Computed values

Within r²SCAN+rVV10, monoclinic PbGe₃Se₆ (Pm, #6) (shear strain of +4.5% between the [100] and [010] directions) (remark: doubtful) is found to have a strain energy Es of 3.808 meV per atom.
monoclinic BaCF (C2/m, #12) (shear strain of +1.5% between the [100] and [010] directions) was studied in r²SCAN, where its strain energy Es equals 0.326 meV per atom and its shear stress equals 0.323 GPa.
gold (Au) ((111)-plane biaxial strain: -1.5%) was studied in LDA (remark: doubtful), where its strain energy Es equals 4.671 meV per atom.
hexagonal AuCoO₂ (P6₃/mmc, #194) (under uniaxial strain of -2.25% in the [0001] direction) was studied in r²SCAN, where its strain energy Es equals 6.763 meV per atom and its longitudinal stress in uniaxial tension (+) or compression (−) equals -8.900 GPa.
Within HSE06, rhombohedral ordered Ba₃Mo₀.₅W₀.₅O₆ (R3̄, #148) ((101̄0)-plane biaxial strain: -2%) (remark: doubtful: two programs disagree under PBEsol) is found to have a strain energy Es of 6.128 meV per atom.
cubic Fe₃Ge (Fm3̄m, #225) (under uniaxial strain of +1.5% in the [111] direction, other dimensions fixed) was studied in MACE-MPA-0 (machine-learned potential), where its strain energy Es equals 2.750 meV per atom and its longitudinal stress in uniaxial tension (+) or compression (−) equals 4.789 GPa.
wurtzite zinc telluride (P6₃mc, #186) (biaxially strained by -2.4% in the (101̄0) plane, cell otherwise fixed) was studied in bond-order (force field), where its strain energy Es equals 14.51 meV per atom and its ⟨σ∥⟩ (tension positive) equals -3.745 GPa.
hexagonal ordered TiSe₁.₅Te₀.₅ (P6̄m2, #187) (under uniaxial strain of -2.4% in the [0001] direction) was studied in rev-vdW-DF2 (remark: doubtful), where its strain energy Es equals 2.001 meV per atom.
Within GGA-PBEsol, orthorhombic Sr₂CaMgCl₈ (Cmmm, #65) ((100)-plane biaxial strain: -1%) is found to have a strain energy Es of 1.781 meV per atom and a ⟨σ∥⟩ (tension positive) of -0.784 GPa.
Within r²SCAN, In2Ga2STe5 (Cm) (+3% biaxial strain in the (100) plane) is found to have a strain energy Es of 10.16 meV per atom and a ⟨σ∥⟩ (tension positive) of 1.601 GPa.
Within MACE-MPA-0+D3(BJ) (machine-learned potential), wurtzite CdTe (P63mc) (+1.6% biaxial strain in the (10-10) plane, other dimensions held) is found to have a strain energy Es of 4.570 meV per atom and a ⟨σ∥⟩ (tension positive) of 1.254 GPa.
Within PET-MAD-S 1.6 (machine-learned potential), BaAl2O4 (P6322) (+2.4% uniaxial strain along [0001]) is found to have a strain energy Es of 5.204 meV per atom and a longitudinal stress in uniaxial tension (+) or compression (−) of 4.659 GPa.
Within MACE-MPA-0 (machine-learned potential), AgCdGaTe2Se (Cc) (-1.5% biaxial strain in the (100) plane) is found to have a strain energy Es of 3.183 meV per atom and a ⟨σ∥⟩ (tension positive) of -1.098 GPa.
orthorhombic Ti₂Pt₃Ni₃ (Pmmm, #47) (under uniaxial strain of +0.5% in the [010] direction) was studied in GGA-PBEsol, where its strain energy Es equals 0.213 meV per atom and its longitudinal stress in uniaxial tension (+) or compression (−) equals 1.256 GPa.
rhombohedral Al₇PAs₆ (R3m, #160) ((0001)-plane biaxial strain: +1%) was studied in PET-MAD-S 1.6 (machine-learned potential), where its strain energy Es equals 2.335 meV per atom and its ⟨σ∥⟩ (tension positive) equals 1.582 GPa.
monoclinic CoPtAl₂ (P2₁, #4) (under uniaxial strain of -0.75% in the [100] direction) was studied in HSE06 (remark: doubtful), where its strain energy Es equals 0.596 meV per atom and its longitudinal stress in uniaxial tension (+) or compression (−) equals -1.849 GPa.
Within PET-OMAD-S (machine-learned potential), monoclinic ordered Hf₀.₅Zr₀.₅N (C2/m, #12) (biaxially strained by +1% in the (001) plane, cell otherwise fixed) is found to have a strain energy Es of 4.180 meV per atom and a ⟨σ∥⟩ (tension positive) of 5.594 GPa.
Within CHGNet 0.3.0 (machine-learned potential), monoclinic Ba₂CuAg₃O₄ (C2/m, #12) (biaxially strained by +2.4% in the (001) plane, cell otherwise fixed) is found to have a strain energy Es of 6.972 meV per atom and a ⟨σ∥⟩ (tension positive) of 2.111 GPa.
Within GGA-PBEsol, orthorhombic Ru₂CoNiSi₄ (Cmmm, #65) ((010)-plane biaxial strain: +1.5%) is found to have a strain energy Es of 4.304 meV per atom and a ⟨σ∥⟩ (tension positive) of 4.012 GPa.
Sr2PbB3P3O15 (C2) (+3% uniaxial strain along [100], other dimensions held) was studied in r²SCAN, where its strain energy Es equals 4.505 meV per atom and its longitudinal stress in uniaxial tension (+) or compression (−) equals 4.452 GPa.
Within HSE06, cubic NaBaTiBiO₆ (F4̄3m, #216) ((001)-plane biaxial strain: +0.5%) is found to have a strain energy Es of 0.578 meV per atom and a ⟨σ∥⟩ (tension positive) of 1.781 GPa.
trigonal Ni₅Ag₃In₄ (P3m1, #156) (under uniaxial strain of +3% in the [112̄0] direction) was studied in MACE-MPA-0 (machine-learned potential), where its strain energy Es equals 0.763 meV per atom and its longitudinal stress in uniaxial tension (+) or compression (−) equals 0.974 GPa.
Within HSE06, monoclinic Sc₂PdSi₂ (C2/m, #12) (under uniaxial strain of +2.4% in the [001] direction) is found to have a strain energy Es of 5.123 meV per atom and a longitudinal stress in uniaxial tension (+) or compression (−) of 3.944 GPa.
tetragonal ordered In₀.₇₅Al₀.₂₅As₀.₅Sb₀.₅ (P4̄m2, #115) (under uniaxial strain of +2.4% in the [100] direction) was studied in GGA-PBEsol, where its strain energy Es equals 2.965 meV per atom and its longitudinal stress in uniaxial tension (+) or compression (−) equals 1.499 GPa.
monoclinic Y₆As₂Sb₃Bi (C2/m, #12) ((001)-plane biaxial strain: -1.5%) was studied in PET-OMAD-S (machine-learned potential), where its strain energy Es equals 4.377 meV per atom and its ⟨σ∥⟩ (tension positive) equals -1.780 GPa.
Within r²SCAN, tetragonal Sr₂PtCoSi₂ (P4̄m2, #115) (biaxially strained by +1.6% in the (001) plane, cell otherwise fixed) (remark: doubtful) is found to have a strain energy Es of 5.050 meV per atom.
CdAl2SnO6 (P-3m1) (-1% biaxial strain in the (0001) plane) was studied in MACE-MPA-0+D3(BJ) (machine-learned potential), where its strain energy Es equals 1.298 meV per atom and its ⟨σ∥⟩ (tension positive) equals -1.920 GPa.
Within r²SCAN, rh-diindium trioxide (under uniaxial strain of -4.5% in the [11̄00] direction) is found to have a strain energy Es of 16.88 meV per atom and a longitudinal stress in uniaxial tension (+) or compression (−) of -9.096 GPa.
Within r²SCAN-L, Pt6AgAu (P4/mmm) (+1.5% biaxial strain in the (001) plane) (remark: doubtful) is found to have a strain energy Es of 3.700 meV per atom.
Within MACE-MPA-0 (machine-learned potential), hexagonal FeCo₃Ni₃ (P6₃/m, #176) ((0001)-plane biaxial strain: -3.6%) is found to have a strain energy Es of 43.43 meV per atom and a ⟨σ∥⟩ (tension positive) of -19.28 GPa.
Within GGA-PBEsol, trigonal ordered CdS₀.₅Se₀.₂₅Te₀.₂₅ (P3m1, #156) (under uniaxial strain of -2% in the [0001] direction) is found to have a strain energy Es of 2.033 meV per atom and a longitudinal stress in uniaxial tension (+) or compression (−) of -1.099 GPa.
Within N12, SC16 gallium monoarsenide (under uniaxial strain of -4.5% in the [111] direction) is found to have a strain energy Es of 15.86 meV per atom and a longitudinal stress in uniaxial tension (+) or compression (−) of -5.243 GPa.